Computed values

NbOCl<sub>2</sub>Br [C2], Se<sub>Br</sub> defect, site fraction 1/6 / r2SCAN+D3(BJ) / total magnetization of the cell 1 μB / maximum spin magnetic moment on a single atom 0.608 μB
zinc-blende Si<sub>0.5</sub>Ge<sub>0.5</sub>, Na<sub>Si</sub> defect, site fraction 1/27 / DFT (r2SCAN) (remark: doubtful) / total magnetization of the cell 1 μB
AlN [Fm-3m], Cr substituting for Al, 1 in 27 / DFT (r2SCAN) / total magnetization of the cell 3 μB / maximum spin magnetic moment on a single atom 2.534 μB
sillimanite (Al<sub>2</sub>SiO<sub>5</sub>) [Pnma], As<sub>O</sub> defect (next to 1 Si), site fraction 1/20 / DFT-PBEsol (remark: doubtful) / total magnetization of the cell 0.500 μB / maximum spin magnetic moment on a single atom 0.166 μB
Ca<sub>3</sub>SiO [Imma], In<sub>Ca</sub> defect (11-fold site), site fraction 1/18 / r2SCAN+D4 (remark: doubtful) / total magnetization of the cell 0.974 μB
Sc3Ga3Al2N8 [Cmm2], neutral Ga vacancy (site 2 of 2), 32-atom cell / SOGGA (remark: doubtful: the moment doesn't fit the electron count, so bands are partly filled on this k-mesh) / total magnetization of the cell 1.992 μB / maximum spin magnetic moment on a single atom 0.520 μB
cubic perovskite potassium trifluoronickelate, In<sub>Ni</sub> defect, site fraction 1/6 / DFT (r2SCAN) (remark: doubtful: the moment doesn't fit the electron count, so bands are partly filled on this k-mesh) / total magnetization of the cell 1.233 μB / maximum spin magnetic moment on a single atom 1.672 μB
1T-zirconium(IV) telluride, Re<sub>Zr</sub> defect, site fraction 1/9 / r2SCAN+SOC (remark: doubtful) / total magnetization of the cell 2.071 μB
barium scandium gold oxide Ba<sub>2</sub>ScAuO<sub>6</sub> [Fm-3m], F<sub>O</sub> defect, site fraction 1/24 / DFT (r2SCAN) / total magnetization of the cell 1 μB / maximum spin magnetic moment on a single atom 0.397 μB
barium scandium copper selenide BaScCuSe<sub>3</sub> [P2<sub>1</sub>/m], Br<sub>Se</sub> defect (next to 1 Cu and 2 Sc), site fraction 1/12 / DFT (r2SCAN) (remark: doubtful) / total magnetization of the cell 0.333 μB / maximum spin magnetic moment on a single atom 0.084 μB
lanthanum sulfofluoride (LaSF) [Pnma], O<sub>F</sub> defect, site fraction 1/8 / AM05 / total magnetization of the cell 0.999 μB / maximum spin magnetic moment on a single atom 0.314 μB
pyrochlore Y<sub>2</sub>V<sub>2</sub>O<sub>7</sub>, Mg<sub>V</sub> defect, site fraction 1/8 / hybrid DFT (HSE06) / total magnetization of the cell 5 μB / maximum spin magnetic moment on a single atom 0.862 μB
tin titanium oxide Sn<sub>2</sub>TiO<sub>4</sub> [P4<sub>2</sub>/mbc], As<sub>Ti</sub> defect, site fraction 1/4 / v2-sregTM (remark: doubtful: the k-mesh, or the interpolation on it, may be too coarse) / total magnetization of the cell 0.499 μB / maximum spin magnetic moment on a single atom 0.275 μB
potassium tantalum niobium oxide K<sub>3</sub>TaNb<sub>2</sub>O<sub>9</sub> [Pm], neutral V<sub>O</sub> defect (site 7 of 9), 30 atoms/cell / DFT (LDA) (remark: doubtful) / total magnetization of the cell 0.397 μB / maximum spin magnetic moment on a single atom 0.080 μB
double perovskite barium ytterbium niobate, N<sub>O</sub> defect, site fraction 1/18 / DFT-PBEsol (remark: 4f levels left out; 4f moments left out) / total magnetization of the cell 1.001 μB / maximum spin magnetic moment on a single atom 0.480 μB
Ba2ZrTiO6 [Fm-3m], Nb substituting for Zr, 1 in 4 / DFT (r2SCAN) (remark: doubtful) / total magnetization of the cell 0.333 μB / maximum spin magnetic moment on a single atom 0.101 μB